We ran HSE06 ΔSCF on r2SCAN+rVV10 geometries on an O atom (bonded to C, and to Hf of the surface; O-C 1.19 Å, O-surface Hf 2.32 Å) of intact adsorbed CoCp(CO)2 on bare monoclinic-phase HfO2 (-111) substrate (coverage 0.76 per nm²) (remark: its lab check passed, but had no case like this) and found that its core-level O 1s binding energy (from the vacuum level of the adsorbate-free surface, calibrated to one measured line) is 538.17 eV and its core-level O 1s binding-energy shift (relative to the substrate's own line) is 2.69 eV.
When RhCl(CO)2* dissociation to Rh(CO)2* and Cl* on the Al/Rh-terminated RhAl(110) surface with 15.8 preadsorbed Rh atoms per nm² (1.01 nm² cell) is calculated with harmonic transition-state theory on r2SCAN+rVV10//rev-vdW-DF2 (remark: the same calculation in rev-vdW-DF2 missed its lab check on clean surfaces' barriers; may be too fast, as any rise to the separated fragments isn't counted), the log10 of the reaction probability per collision from the gas (300 °C) is 0.0.